With ωB97X-D3(BJ), we obtain for the gas-phase ligand exchange Ni(EtCp)2 + Al(CH3)3 → Ni(EtCp)(CH3) + Al(EtCp)(CH3)2 a Ni-C distance (new bond, first product) of 1.95 Å, a Ni–C Mayer bond order in the first product (new bond) of 1.04, a first product's Hirshfeld charge on nickel of 0.27 e, an Al-C distance (new bond, second product) of 2.25 Å, a Mayer bond order between the newly bonded Al and C atoms in the second product of 1.87 and a Hirshfeld partial charge q(Al) in the second product of 0.48 e.

Calculations on the CpNi(allyl) + BCl3 → CpNiCl + BCl2CH2CHCH2 exchange in the gas phase with ωB97X-D3(BJ) yield a length of the reacting Ni–C bond in the first reactant of 1.94 Å, a Mayer bond index for the Ni-C bond that reacts in the first reactant of 1.96, a Hirshfeld stockholder charge of the first reactant's nickel atom of 0.10 e, a length of the reacting B–Cl bond in the second reactant of 1.74 Å, a Mayer bond order of the reacting B-Cl bond in the second reactant of 1.33 and a Hirshfeld charge on B in the second reactant of 0.16 e.